Task: estimate the HSE06 result for KAgAlF<sub>6</sub> [C2].
Answer: calculated band-gap energy 2.6 eV

Task: estimate the r2SCAN+U shifted to the HSE06 gap result for Rb<sub>2</sub>NaFeF<sub>6</sub> [Fm-3m].
Answer: zero-frequency electronic refractive index 1.48, electronic contribution to the dielectric constant 2.19, refractive index at 589 nm 1.49, Abbe coefficient 63, direct absorption onset at α = 1 μm⁻¹ 6.32 eV and calculated absorption threshold measured from the band-gap energy 1.02 eV

Task: estimate the r²SCAN result for Fe<sub>5</sub>Co<sub>3</sub> [R-3m].
Answer: number of electrons in occupied 3d states per Fe atom 6.7, occupied Fe 3d band center relative to the Fermi level -2.85 eV, number of electrons in occupied 3d states per Co atom 7.8 and occupied Co 3d band center relative to the Fermi level -2.68 eV

Q: What does r²SCAN give for YTiZn<sub>4</sub> [F-43m]?
A: The V<sub>zz</sub>(Y) is 0.00 ×10²¹ V/m², the V<sub>zz</sub>(Ti) is 0.00 ×10²¹ V/m², the V<sub>zz</sub>(Zn) is 2.68 ×10²¹ V/m², the Zn quadrupolar asymmetry parameter η<sub>Q</sub> is 0.00, the Zn quadrupolar coupling magnitude is 7.90 MHz and the maximum zinc nuclear quadrupole resonance (NQR) frequency is 2.37 MHz.